* sillenite-type Bi12GeO20, r²SCAN-relaxed geometry: r2SCAN with independent particles and HSE06's gap electronic permittivity 5.39
* pyrochlore ytterbium titanate: revPBE lattice constant a 10.187 Å [observed: a = 10.03 Å (pyrochlore)]